{"formula": "H diffusion into the Ni/Si-terminated NiSi(111) surface", "case": "axes b < a < c, 1.3 H atoms/nm², from its most stable site on the surface to that up to 2.15 Å deep", "xc": "BEEF-vdW on rescaled rev-vdW-DF2 geometries", "remark": "not checked against measurements; a lower route may have been missed", "energy barrier for the entire pathway, neglecting zero-point vibrational energy [eV]": 1.41}
{"formula": "Si(001)-(2×1):H surface (termination intact outside the sites involved)", "case": "band of the antisymmetric deformation of GeH3 bonded to Ge (2 modes per cell) at the reacting site before the step GeH3* → GeH* + H2(g) (at the two atoms of one dimer (Ge-GeH3 and Ge-H)), lateral cell size 2.4 nm²", "xc": "PBEsol", "remark": "not checked against measurements", "infrared band strength per cell for out-of-plane polarisation [km/mol]": 0.7}
{"formula": "a-Ta₂O₅ slab with 4.7 surface OH per nm²", "case": "reaction O-H* + HfCp(OMe)3 → O-Hf(C5H5)(OMe)2* + MeOH (HfCp(OMe)3 = (cyclopentadienyl)trimethoxohafnium), 1.27 nm² slab cell, gas phase at 10 Pa", "xc": "transition-state theory on optB88-vdW//r2SCAN+rVV10", "remark": "r2SCAN+rVV10 missed its lab check on sticking probabilities; one patch of a glass that a learned potential made; the slab has a lower form; with estimated vibrations", "log10 of the backward rate constant (s⁻¹) at 250 °C": 9.6, "log10 of the reaction probability at 250 °C": 0.0}
{"formula": "isolated neutral H–In atom pair", "case": "lowest-lying state found, taken as positive with the positive pole at In", "xc": "scalar-relativistic r2SCAN", "dipole moment at R = 0.05 Å [D]": -0.08, "dipole moment at R = 0.07 Å [D]": -0.05, "dipole moment at R = 0.1 Å [D]": -0.03, "dipole moment at R = 0.125 Å [D]": -0.04, "dipole moment at R = 0.15 Å [D]": -0.04, "dipole moment at R = 0.2 Å [D]": -0.04}